{"formula": "YSc4AlN6", "sg": "C2/m, monoclinic", "case": "neutral nitrogen-site vacancy (V_N) (site 1 of 4), vs. pure elements, 36 atoms/cell", "xc": "BEEF-vdW", "remark": "doubtful: it includes the strain energy of another functional's geometry", "formation energy [eV]": 3.08}